crystal, space group, system, method, volume [Å³ per atom]
Pd₃Al intermetallic, I4/mcm, -, DFT (r2SCAN), 14.6
C₆K₂N₆RuZn, Fm3̄m, -, DFT (PBEsol), 18.3
MoNbRuCu, P2/m, -, DFT (r2SCAN), 14.6
FH₂K₃, Immm, pressurized to 3 GPa, DFT (PBEsol), 18.3